Au$_6$In$_3$Pb (P$\bar{3}$m1, trigonal) by r2SCAN+rVV10 → calculated density 13.32 g/cm3, signed distance to the hull of all other phases (positive above) 40 meV atom⁻¹, cohesive energy per atom 3.54 eV atom⁻¹, Fermi-level density of states 0.33 per eV per atom
PaB$_2$P$_2$N$_7$ (Pmn2$_1$, orthorhombic) by r2SCAN → calculated density 6.24 g/cm3, cohesive energy per atom 5.89 eV atom⁻¹
Y$_2$Tc (I4/mcm, tetragonal) by PBE → calculated density 6.14 g/cm3, cohesive energy per atom 5.09 eV atom⁻¹, Fermi-level density of states 1.21 per eV per atom
Rb6Na2Nb2O9 (P-1) by r2SCAN → calculated density 3.88 g/cm3, cohesive energy per atom 4.52 eV atom⁻¹
PtGa (P213) by r2SCAN → calculated density 14.77 g/cm3, signed distance to the hull of all other phases (positive above) 32 meV atom⁻¹, cohesive energy per atom 4.94 eV atom⁻¹, Fermi-level density of states 0.21 per eV per atom
NbPSe (Immm, orthorhombic) by r2SCAN+rVV10 → calculated density 6.44 g/cm3, signed distance to the hull of all other phases (positive above) 40 meV atom⁻¹, cohesive energy per atom 5.20 eV atom⁻¹, Fermi-level density of states 0.36 per eV per atom
NaGe$_2$N$_3$ (Cc, monoclinic) by r2SCAN → calculated density 4.85 g/cm3, signed distance to the hull of all other phases (positive above) 74 meV atom⁻¹, cohesive energy per atom 4.13 eV atom⁻¹
WTc$_2$Ga (Fm$\bar{3}$m, cubic) by r2SCAN+rVV10 → calculated density 12.89 g/cm3, signed distance to the hull of all other phases (positive above) 14 meV atom⁻¹, cohesive energy per atom 6.36 eV atom⁻¹, Fermi-level density of states 0.57 per eV per atom